Computed values

Within r²SCAN molecular dynamics, one impact of a neutral 50 eV Ar atom on F-terminated Si(100)-(2×1) (one F per dimer atom) (along the normal, straight-in line passing 1.28 Å from F (z = +1.5 Å) and 1.26 Å from Si (z = 0), z from the top, slab at 0 K, depth convention positive below the host's highest atom) (remark: one trajectory, not a mean) is found to have a depth of the projectile (at 27.9 fs) of -0.67 Å, a depth of the projectile (at 33.6 fs) of -0.08 Å, a depth of the projectile (at 34.9 fs) of 0.03 Å, a depth of the projectile (at 70.4 fs) of 1.29 Å, a depth of the projectile (at 159 fs) of 1.49 Å and a depth of the projectile (at 258 fs) of -0.95 Å.
One impact of a neutral 50 eV Ar atom on bare (100) face of Si0.5Ge0.5 reconstructed into a p(2×2) pattern of tilted dimers (incident along the normal, aimed at a point 0.1 Å from the highest atom, which is Ge, on a line that passes 0.09 Å from Ge at the top and 1.84 Å from Ge 1.7 Å below the top, slab at 0 K, at the moment of the greatest force on the projectile) was studied in r²SCAN molecular dynamics (remark: the slab is thin for this impact; one trajectory, not a mean), where its depth of the projectile (below the host's highest atom, negative above it) equals -1.19 Å.
One impact of a neutral 25 eV He atom on pristine W(100) (normal impact, in-plane distance from the aim point 0.90 Å for outermost-layer W and 1.31 Å for W at depth 1.5 Å, sample at 0 K, depths referenced to the topmost host atom, negative outward) was studied in r²SCAN molecular dynamics (remark: one trajectory, not a mean), where its depth of the projectile (at 311.8 fs) equals 6.47 Å.
One impact of a neutral 50 eV Ar atom on reconstructed F-terminated a-SiO2 surface (at normal incidence onto a 0 K slab, aimed 0.1 Å from the highest Si, flight line 0.89 Å from F (0.8 Å above the top) and 0.10 Å from Si (0.4 Å below the top), depth below the top host atom, heights above it negative) was studied in r²SCAN molecular dynamics (remark: one trajectory, not a mean; a learned potential made the glass), where its depth of the projectile (at 0.8 fs) equals -3.96 Å, its depth of the projectile (at 5 fs) equals -3.31 Å, its depth of the projectile (at 9.2 fs) equals -2.67 Å, its depth of the projectile (at 13.6 fs) equals -2.02 Å, its depth of the projectile (at 18.7 fs) equals -1.40 Å and its depth of the projectile (at 24.7 fs) equals -0.89 Å.
Within r²SCAN molecular dynamics, one impact of a neutral 35 eV Ar atom on clean amorphous Al2O3 surface (θ = 0° from the surface normal, impact parameter b = 0.79 Å (O, depth 0.6 Å) and 0.88 Å (Al, depth 1.2 Å), T_slab = 0 K, depth = 0 at the topmost host atom, negative above) (remark: one trajectory, not a mean; a learned potential made the glass) is found to have a depth of the projectile (at 1 fs) of -2.62 Å, a depth of the projectile (at 6 fs) of -1.97 Å, a depth of the projectile (at 11 fs) of -1.33 Å, a depth of the projectile (at 16.1 fs) of -0.71 Å, a depth of the projectile (at 23 fs) of -0.08 Å and a depth of the projectile (at 24.3 fs) of 0.00 Å.